Relaxed structures from a DFT study of SiH3(NMe2) adsorbed on bare zinc-blende ZnS(110)

They can include metastable forms and reference structures, such as a clean host or a free molecule. Learned potentials proposed many of the starting structures, and made any amorphous part.

A slab (C2H9NS30SiZn30), relaxed in r2SCAN+rVV10 with the first 24 atoms held:
73
Lattice="11.3905 0 0 0 10.7391 0 0 0 29" pbc="T T F"
S 1.899 3.935 5
S 5.695 3.935 5.001
S 9.492 3.935 5
S 1.899 9.304 5
S 5.695 9.304 5.001
S 9.492 9.304 5
Zn 0 5.002 5.55
Zn 3.797 5.002 5.551
Zn 7.594 5.002 5.551
Zn 0 10.371 5.551
Zn 3.797 10.371 5.551
Zn 7.594 10.371 5.551
S 0 1.351 7.039
S 3.797 1.351 7.039
S 7.594 1.351 7.039
Zn 1.899 2.704 6.959
Zn 5.695 2.704 6.959
Zn 9.492 2.704 6.959
S 0 6.721 7.039
S 3.797 6.72 7.039
S 7.594 6.72 7.039
Zn 1.899 8.074 6.959
Zn 5.695 8.073 6.959
Zn 9.492 8.074 6.959
Zn 0.003 0.012 8.936
Zn 7.596 0.013 8.939
S 1.9 3.987 8.94
S 5.694 3.979 8.943
S 9.482 3.989 8.937
Zn 3.804 5.343 8.908
Zn 11.382 5.342 8.912
Zn 7.585 5.361 8.928
S 1.905 9.4 8.905
S 5.695 9.401 8.919
S 9.496 9.392 8.926
Zn 3.801 0.035 8.992
S 0.015 1.347 10.845
S 7.59 1.355 10.848
S 3.811 6.741 10.758
S 11.377 6.718 10.775
S 7.59 6.76 10.786
Zn 1.901 8.055 10.811
Zn 1.933 2.69 10.916
Zn 5.666 2.682 10.929
Zn 9.5 2.691 10.914
Zn 5.677 8.124 10.886
Zn 9.496 8.089 10.888
S 3.79 1.295 10.958
Zn 0.011 5.034 12.282
Zn 3.83 5.066 12.262
Zn 7.65 5.058 12.265
Zn 0.004 10.34 12.312
Zn 7.574 10.354 12.313
Zn 3.709 10.478 12.738
S 1.933 4.008 12.842
S 5.738 4.027 12.825
S 1.84 9.147 12.802
S 9.516 3.958 12.86
S 5.682 9.29 12.86
S 9.478 9.299 12.865
H 0.997 1.317 13.874
H 3.877 2.537 14.244
H 5.295 1.518 14.513
N 3.443 0.526 14.728
C 4.283 1.737 14.859
Si 1.724 0.876 15.088
H 3.411 9.286 15.485
H 5.005 10.058 15.477
H 1.11 10.394 15.646
C 3.943 10.221 15.659
H 4.331 2.08 15.899
H 1.709 1.964 16.097
H 3.806 10.531 16.702

A slab (C2H9NS30SiZn30), relaxed in r2SCAN+rVV10 with the first 24 atoms held:
73
Lattice="11.3905 0 0 0 10.7391 0 0 0 29" pbc="T T F"
S 1.899 3.935 5
S 5.695 3.935 5.001
S 9.492 3.935 5
S 1.899 9.304 5
S 5.695 9.304 5.001
S 9.492 9.304 5
Zn 0 5.002 5.55
Zn 3.797 5.002 5.551
Zn 7.594 5.002 5.551
Zn 0 10.371 5.551
Zn 3.797 10.371 5.551
Zn 7.594 10.371 5.551
S 0 1.351 7.039
S 3.797 1.351 7.039
S 7.594 1.351 7.039
Zn 1.899 2.704 6.959
Zn 5.695 2.704 6.959
Zn 9.492 2.704 6.959
S 0 6.721 7.039
S 3.797 6.72 7.039
S 7.594 6.72 7.039
Zn 1.899 8.074 6.959
Zn 5.695 8.073 6.959
Zn 9.492 8.074 6.959
Zn 0.002 0.004 8.937
S 1.894 4.003 8.932
S 5.696 4.005 8.923
S 9.493 4.004 8.934
Zn 0 5.37 8.934
Zn 3.793 5.36 8.935
Zn 7.594 5.367 8.934
S 1.896 9.373 8.934
S 5.697 9.377 8.926
S 9.495 9.372 8.937
Zn 3.793 10.736 8.928
Zn 7.598 10.736 8.928
S 0.01 1.356 10.833
S 3.79 1.356 10.816
S 7.593 1.36 10.813
S -0.001 6.719 10.833
S 3.796 6.711 10.813
S 7.589 6.717 10.832
Zn 1.911 2.732 10.92
Zn 5.684 2.714 10.89
Zn 9.497 2.704 10.905
Zn 1.907 8.063 10.899
Zn 5.682 8.062 10.882
Zn 9.488 8.065 10.904
Zn 0.011 4.997 12.322
Zn 7.591 5.009 12.341
Zn 3.775 10.38 12.294
Zn 7.597 10.379 12.285
Zn 11.387 10.368 12.306
Zn 3.81 5.15 12.504
S 5.695 3.918 12.84
S 5.686 9.324 12.831
S 9.497 3.933 12.867
S 1.912 3.95 12.876
S 1.894 9.296 12.867
S 9.484 9.305 12.866
H 3.984 6.383 13.903
H 7.7 6.375 14.327
H 6.906 7.856 14.881
C 7.203 6.856 15.193
Si 4.465 6.566 15.352
H 6.971 4.189 15.464
H 4.28 8.018 15.563
N 6.068 6.093 15.66
H 7.964 6.938 15.976
C 6.431 4.794 16.202
H 3.558 5.72 16.155
H 5.541 4.242 16.502
H 7.075 4.921 17.079
